DFT results

Q: What does DFT-PBEsol give for an O_N center (next to 1 Hf and 5 Ti) in ordered Hf0.25Ti0.75N (space group Cmmm) (doped with 12.5% oxygen)?
A: The density of states N(E) averaged over approximately E_F ± 0.4 eV is 0.366 states/eV per atom.

Q: What does DFT-PBE give for Mg substituting for Ag in AgCuIn4 (space group I422) (25% Mg)?
A: The density of states N(E) averaged over approximately E_F ± 0.4 eV is 0.404 states/eV per atom.

Q: What does DFT (r2SCAN) give for a neutral V_S center in a sheet of TiSSe (periodic cell with 36 atoms) (remark: doubtful)?
A: The density of states N(E) averaged over approximately E_F ± 0.4 eV is 0.273 states/eV per atom, the spin polarization around the Fermi energy is 32.81 % and the net spin magnetisation per cell is 1.731 μB.

Task: estimate the DFT-PBE result for a neutral V_Ni center (site 2 of 4) in Ni7Sn4 (space group P-6m2) (periodic cell with 33 atoms).
Answer: density of states N(E) averaged over approximately E_F ± 0.4 eV 0.614 states/eV per atom

Q: What does DFT-PBEsol give for Al substituting for Sn in Heusler TiFe2Sn (space group Fm-3m) (12.5% Al)?
A: The density of states N(E) averaged over approximately E_F ± 0.4 eV is 0.420 states/eV per atom.

Task: estimate the PW91 result for a Cd_Al center (site 1 of 2) in Ni3Ag3Al2 (space group Pmm2) (doped with 25% cadmium).
Answer: density of states N(E) averaged over approximately E_F ± 0.4 eV 0.612 states/eV per atom

Q: What does DFT (r2SCAN) give for a neutral Zr vacancy in Hf3ZrCN3 (space group Pmm2) (32-atom cell)?
A: The density of states N(E) averaged over approximately E_F ± 0.4 eV is 0.211 states/eV per atom.

Task: estimate the DFT-PBE result for a neutral V_B center (site 2 of 3) in hP12-tungsten diboride (periodic cell with 48 atoms).
Answer: density of states N(E) averaged over approximately E_F ± 0.4 eV 0.276 states/eV per atom

Q: What does DFT-PBE give for Ti4C3N (space group Pm-3m)?
A: The density of states N(E) averaged over approximately E_F ± 0.4 eV is 0.246 states/eV per atom.

Task: estimate the r2SCAN+D3(BJ)-ATM result for a Nb_Mo center in MoReS2Te2 (space group Imm2) (site fraction 1/4).
Answer: density of states N(E) averaged over approximately E_F ± 0.4 eV 0.434 states/eV per atom

Q: What does DFT-PBEsol give for Ga substituting for Si (site 2 of 3) in Zr2Ti2Si3Ge (space group P1) (1 in 12)?
A: The density of states N(E) averaged over approximately E_F ± 0.4 eV is 0.405 states/eV per atom.

Task: estimate the DFT-PBE result for an Y_Hf center (site 3 of 3) in Hf2TaNbC4 (space group C2/m) (doped with 12.5% yttrium).
Answer: density of states N(E) averaged over approximately E_F ± 0.4 eV 0.288 states/eV per atom

Task: estimate the DFT (r2SCAN) result for a neutral In_Ga center in InGaBAs3 (space group P3m1) (periodic cell with 24 atoms).
Answer: density of states N(E) averaged over approximately E_F ± 0.4 eV 0.042 states/eV per atom

Task: estimate the AM05 result for rutile chromium dioxide (space group P42/mnm).
Answer: density of states N(E) averaged over approximately E_F ± 0.4 eV 0.353 states/eV per atom, spin polarization around the Fermi energy 93.39 % and highest spin magnetic moment among all atomic sites 2.089 μB

Task: estimate the rVV10 result for Ru2Cl3Br3 (space group Amm2) (remark: doubtful).
Answer: density of states N(E) averaged over approximately E_F ± 0.4 eV 0.605 states/eV per atom

Q: What does SCAN give for an In_Si center (10-fold site) in TiTaGe2Si2 (space group C2) (doped with 12.5% indium)?
A: The density of states N(E) averaged over approximately E_F ± 0.4 eV is 0.294 states/eV per atom.

Task: estimate the vdW-DF-cx result for vanadium at the Zr position in ZrTa2C3 (space group P-3m1) (site fraction 1/4).
Answer: density of states N(E) averaged over approximately E_F ± 0.4 eV 0.348 states/eV per atom

Q: What does AM05 give for VAlSb (space group P3112)?
A: The density of states N(E) averaged over approximately E_F ± 0.4 eV is 0.652 states/eV per atom, the spin polarization around the Fermi energy is 3.16 % and the highest spin magnetic moment among all atomic sites is 0.143 μB.

Task: estimate the DFT-PBEsol result for a P_S center in a sheet of Nb2CS2 (doped with 7.14% phosphorus).
Answer: density of states N(E) averaged over approximately E_F ± 0.4 eV 0.269 states/eV per atom

Q: What does DFT (LDA) give for an As_Sb center (4-fold site) in Ir3Ge7-type molybdenum antimonide (doped with 3.57% arsenic) (remark: doubtful)?
A: The density of states N(E) averaged over approximately E_F ± 0.4 eV is 0.713 states/eV per atom.

Task: estimate the rev-vdW-DF2 result for a Zn_Si center (next to 4 Ge, 4 Mo, 1 Si and 1 W) in WMoGeSi3 (space group P4mm) (16.7% Zn doping, +2% biaxial strain in the (001) plane).
Answer: density of states N(E) averaged over approximately E_F ± 0.4 eV 0.374 states/eV per atom

Q: What does DFT-PBEsol give for a P_As center (next to 4 Cu and 5 Mn) in Mn3CuAs2 (space group P4mm) (doped with 12.5% phosphorus)?
A: The density of states N(E) averaged over approximately E_F ± 0.4 eV is 0.627 states/eV per atom, the spin polarization around the Fermi energy is -28.95 %, the net spin magnetisation per cell is 26.26 μB and the highest spin magnetic moment among all atomic sites is 3.135 μB.

Task: estimate the PBE+D3(BJ) result for Ga4SeS2Te3 (space group Cm).
Answer: density of states N(E) averaged over approximately E_F ± 0.4 eV 0.273 states/eV per atom and enthalpy of mixing ΔH_mix from the Cm end members Ga4Se3Te3 and Ga4S3Te3 19.3 meV per atom

Task: estimate the DFT-PBEsol result for CuNiS2 (space group P3m1).
Answer: density of states N(E) averaged over approximately E_F ± 0.4 eV 0.516 states/eV per atom